First-principles data

When NaYRuH6 [F-43m, No. 216] (biaxial ε∥ = -1.6%, (111) plane) is calculated with DFT-HSE06, the calculated VBM–CBM gap is 3.98 eV.